Computed values

1. cubic Co7Hf4Si4 (space group P-43m, no. 215): r2SCAN meta-GGA net moment 0.4 μB/atom
2. monoclinic PtTe5 (space group P2/m, no. 10), (001) slab: BEEF-vdW, on RPBE's structures (remark: relaxed again to a volume 10% larger than its try's) adsorption energy of H by BEEF-vdW 0.73 eV, adsorption energy of OOH by BEEF-vdW 4.08 eV, adsorption energy of H less that of OOH by BEEF-vdW -3.35 eV